Computed values

Formula, Functional, "Shortest interfacial B–Rh bond, adsorbate B to surface Rh [Å]", B–H bond distance in the adsorbate [Å]
BH adsorbed on the Rh (111) facet, rev-vdW-DF2, 2.07, 1.21